Calculated properties

With r2SCAN+rVV10, we obtain for a surface Ru atom (bonded to 6 Al and 4 Ru, and to P of the adsorbate; 0.1 Å above the adsorbate-free surface's top heavy atom) beside intact adsorbed PCl3 on bare RuAl(110) (coverage 1.00 per nm²) (remark: at best metastable, as a reacted form is lower) a Ru-Al bond length (min) of 2.58 Å, a longest Ru–Al bond of 2.68 Å, a smallest bonded Ru–Ru distance of 2.97 Å, a max. Ru-Ru bond distance of 3.05 Å and a distance from surface Ru to the bonded P atom of the adsorbate of 2.14 Å.